Computed values

the transition state for diffusion of F into the Ru(10-10) surface, 1.4 F atoms/nm², between its most stable site up to 2.15 Å deep and that 2.15 to 4.3 Å deep / rev-vdW-DF2 / vibrational wavenumber of F in the frozen host (lower of two modes normal to the path) 518 cm⁻¹ / vibrational wavenumber of F in the frozen host (upper of two modes normal to the path) 588 cm⁻¹